formula	space group	system	method	remark	theoretical band gap E$_{g}$ [eV]
ScSbO$_{4}$	#65	under biaxial strain of -3% in the (010) plane, other dimensions fixed	HSE	-	4.10
PdRh$_{2}$Zn	#119	-	HSE	-	0.00
In2GaAl3As6	P3m1	-	LDA	doubtful: the gap is so narrow that the bands may be crossed or inverted	0.11
Ti$_{2}$MoRu	#225	-	LAK	-	0.00